The O atom (of those within 4 Å) whose 1s level changes most at interstitial H (charge -1) in amorphous InGaZnO4 (cooled at 3 K/ps) was studied in r2SCAN meta-GGA (remark: such values missed their lab check; a learned potential made the glass; most sites include a lasting rearrangement of the glass; most sites probably have a lower form), where its average absolute ¹⁷O quadrupole coupling constant C_Q for the 5 sites where O is bonded to 1 In and 2 Ga equals 5.11 MHz.
Within HSE06 on r2SCAN geometries, the O atom (of those within 4 Å) whose 1s level changes most at an O vacancy holding two H (charge 0) in amorphous InGaZnO_x (In/Ga/Zn molar ratio 2/3/1) (remark: such values missed their lab check; a learned potential made the glass; some sites include a lasting rearrangement of the glass) is found to have an unsigned ¹⁷O QCC (C_Q), avg. of 8 sites of 4.19 MHz, a minimum absolute nuclear quadrupole coupling constant C_Q of oxygen-17 among 8 sites of 1.94 MHz, a greatest magnitude of C_Q = e²qQ/h for ¹⁷O among 8 sites of 5.93 MHz and a spread (1 s.d.) in the absolute value of the nuclear quadrupole coupling constant C_Q of ¹⁷O among 8 sites of 1.46 MHz.
Within LAK on r2SCAN geometries, the O atom (of those within 4 Å) whose 1s level changes most at an O vacancy (charge 0) in amorphous In-Ga-Zn oxide (In:Ga:Zn = 10:1:1) (remark: such values missed their lab check; a learned potential made the glass; some sites may ionize in a larger cell; some sites aren't minima in HSE06; some sites include a lasting rearrangement of the glass) is found to have an average of abs(C_Q) for oxygen-17 over the 8 sites where it is bound to 4 In of 2.28 MHz.
Within LAK on r2SCAN geometries, the O atom (of those within 4 Å) whose 1s level changes most at an O vacancy holding one H (charge -1; with two electrons trapped on metals) in amorphous InGaZnO_x (In/Ga/Zn molar ratio 2/1/1) (remark: such values missed their lab check; a learned potential made the glass; most sites may ionize in a larger cell; some sites aren't minima in HSE06; some sites include a lasting rearrangement of the glass; most sites are probably less stable than at charge +1) is found to have an unsigned ¹⁷O QCC (C_Q), avg. of 34 sites of 3.76 MHz, a minimum absolute nuclear quadrupole coupling constant C_Q of oxygen-17 among 34 sites of 1.05 MHz, a greatest magnitude of C_Q = e²qQ/h for ¹⁷O among 34 sites of 5.73 MHz, a spread (1 s.d.) in the absolute value of the nuclear quadrupole coupling constant C_Q of ¹⁷O among 34 sites of 1.18 MHz, an average absolute ¹⁷O quadrupole coupling constant C_Q for the 6 sites where O is bonded to 2 In and 1 Ga of 4.61 MHz and an average absolute ¹⁷O quadrupole coupling constant C_Q for the 3 sites where O is bonded to 2 In and 1 Zn of 4.43 MHz.
Within HSE06 on r2SCAN geometries, the O atom (of those within 4 Å) whose 1s level changes most at an O vacancy holding two H (charge 0) in amorphous InGaZnO_x (In/Ga/Zn molar ratio 4/1/1) (remark: such values missed their lab check; a learned potential made the glass; some sites include a lasting rearrangement of the glass) is found to have an unsigned ¹⁷O QCC (C_Q), avg. of 7 sites of 4.02 MHz, a minimum absolute nuclear quadrupole coupling constant C_Q of oxygen-17 among 7 sites of 2.72 MHz, a greatest magnitude of C_Q = e²qQ/h for ¹⁷O among 7 sites of 6.12 MHz and a spread (1 s.d.) in the absolute value of the nuclear quadrupole coupling constant C_Q of ¹⁷O among 7 sites of 1.21 MHz.
The O atom (of those within 4 Å) whose 1s level changes most at an O vacancy holding one H (charge -1; with two electrons trapped on metals) in amorphous ternary oxide containing indium and gallium in a mole ratio of 3 to 1 was studied in r2SCAN meta-GGA (remark: such values missed their lab check; a learned potential made the glass; most sites may ionize in a larger cell; some sites aren't minima in HSE06; some sites include a lasting rearrangement of the glass; most sites are probably less stable than at charge +1), where its average absolute ¹⁷O quadrupole coupling constant C_Q for the 3 sites where O is bonded to 3 In and 1 Ga equals 1.98 MHz.